Crystal	Case	Method	Remark	Result
hydroxylated hexagonal La2O3(0001) surface at a coverage of 10.0 OH nm⁻²	Ta atom (in C12H29N3Ta; bonded to 3 N, and to 2 O of the surface) of the adsorbed product of the step O-H* + Ta(NtBu)(NEt2)3 → O-Ta(NtBu)(NEt2)2* + HNEt2, surface coverage 0.83 nm⁻²	r²SCAN ΔSCF on r²SCAN+rVV10 geometries	not checked against measurements; one of several forms of this termination; the surface is metastable, as it has a lower form; the product may have lower forms; less sure for a transition metal in a compound	initial-state part of the Ta 4f7/2 shift (relative to Ta bonded to 4 N in gaseous Ta(NtBu)(NEt2)3) -0.30 eV
(2×1)-reconstructed Si(100) surface with one Si–OH and one Si–H per dimer, all Si–OH on the same side of the row	Ta atom (bonded to 5 F, and to O of the surface) of intact adsorbed TaF5, surface coverage 0.85 nm⁻²	r²SCAN ΔSCF on r²SCAN+rVV10 geometries	not checked against measurements; the surface is metastable, as it has a lower form; less sure for a transition metal in a compound	Ta 4f7/2 CLS in the initial-state approximation, relative to Ta bonded to 5 F in an isolated TaF5 molecule -1.05 eV